When AuZn5 (P21/m) (-1.5% biaxial strain in the (010) plane) is calculated with DFT (LDA), the DOS near EF (about ±0.4 eV) is 0.255 states/eV per atom.

When Au2 Co2 Hf1 Ti3 (Cm, No. 8) (at 10 GPa) is calculated with MACE-MPA-0 (machine-learned potential), the average volume per atom is 15.0 Å³/atom.

We ran DFT-r2SCAN on a 2D form of I1 N1 Zr1 (lattice parameters set to UNI values) and found that its valence band maximum below the vacuum level is 6.45 eV.

We ran DFT-PBEsol on Ru3Cu4Co (Amm2) (on the lattice of Ru3Rh4Co) and found that its total magnetic moment per atom is 0.36 μB/atom.

We ran SevenNet-0 (machine-learned potential) on YGaBr6 (Fm-3m) and found that its formation enthalpy is -1.35 eV per atom.

We ran DFT-r2SCAN on B4 Fe1 Ni7 (Cmm2, No. 35) and found that its DOS near EF (about ±0.4 eV) is 0.625 states/eV per atom, its spin polarization near EF is -17.58 % and its max. atomic spin moment ms is 2.426 μ_B.

When Ga1 Li1 Ni1 Ru1 (F-43m, No. 216) is calculated with DFT (LDA), the elastic modulus C44 is 95.90 GPa, the Poisson's ratio νH in the Hill approximation is 0.326, the isotropic aggregate VP is 5.613 km s⁻¹, the transverse sound velocity vt of the polycrystalline aggregate is 2.854 km s⁻¹ and the Debye characteristic temperature from elastic data is 420.7 K.

When As2 O3 (P2_1/m, No. 11) is calculated with HSE06+D3(BJ), the calculated band gap is 4.86 eV. Measurements on As2 O3 (phase not stated) find a band gap of 4.0 eV.

We ran DFT-PBEsol on Ga1 In5 P6 (P3m1, No. 156) ((0001) in-plane biaxial strain of +2%) and found that its strain-induced change in total energy is 8.459 meV/atom and its mean in-plane stress (negative in compression) is 2.687 GPa.

We ran GFN1-xTB (tight binding) on S2 Se2 Ti1 W1 (P-3m1, No. 164) (remark: doubtful: it relaxed to a cell whose proportions differ from the given one's by over 8%) and found that its average volume per atom is 17.6 Å³/atom.

We ran DFT-HSE06 on In2 Se1 (Fmm2, No. 42) (at 4.5 GPa) and found that its calculated band gap is 0.00 eV.

When Ag3 P11 (Cm, No. 8) (+2% (100) biaxial strain, out-of-plane dimension fixed) is calculated with r2SCANh, the calculated band gap is 1.58 eV.

We ran DFT-r2SCAN on In2 S1 Se1 (P2_1/m, No. 11) (remark: doubtful: it includes the strain energy of another functional's geometry) and found that its formation enthalpy is -0.70 eV per atom.

We ran DFT-r2SCAN on Cd1 Hg5 Te6 (P3m1, No. 156) and found that its average volume per atom is 35.6 Å³/atom.

When Ca1 Li2 Pb2 Y1 (P-3m1, No. 164) is calculated with HSE12s, the average volume per atom is 25.2 Å³/atom.

We ran DFT-HSE06 on Ge1 O8 Si1 Ti2 (I-4m2, No. 119) and found that its calculated band gap is 4.42 eV.